compound & space group & system & method & remark & result \\
\hline
Al$_{4}$Ca & I4/mmm & Al lattice sites left vacant at random, concentration 8% on the aluminum sublattice, 6.0 per 100 sites overall & GGA-PBEsol & the lattice partly rebuilt itself on relaxing; a cell changed shape, which a film might not allow & r.m.s. atomic displacement √⟨u²⟩ relative to the lattice sites 0.52 Å; largest principal strain against the perfect crystal at equal volume (in any cell, uncertain by up to 2 points) 3.9 % \\
reaction H2O* + O* → 2 OH* on Si-terminated PtSi(011) (axes b < a < c) & - & - & harmonic transition-state theory on RPBE//rev-vdW-DF2 & - & log10 k$_{b}$ (s⁻¹ per site, unit coverages) at 300 °C -6.6 \\
reduced-density amorphous InGaZnO$_{4}$ (ρ = 4.75 g cm⁻³) & - & O atom (bonded to 1 Ga and 2 Zn; 3.02 Å from the defect) at an O vacancy holding one H (charge -1; as H on metal; the missing O was bonded to 2 In and 1 Zn; nearest metals Zn at 1.8 Å, In at 2.3 Å, In at 2.3 Å, Ga at 3.2 Å and Ga at 3.7 Å) & r²SCAN & such values missed their lab check; a learned potential made the glass; metals trap two of the electrons, and in HSE06 such forms are almost never as stable as charge +1 & C_Q (e²qQ/h) of ¹⁷O 5.67 MHz; EFG tensor asymmetry 0.30 \\
CH3CH adsorbed on Si/Ti-terminated Ti5Si3(0001) & - & - & optB88-vdW//rev-vdW-DF2 & the same calculation in rev-vdW-DF2 missed its lab check; the program warned about an electronic state & formation energy (reference species: CH$_{4}$(g), H$_{2}$(g)) 0.45 eV \\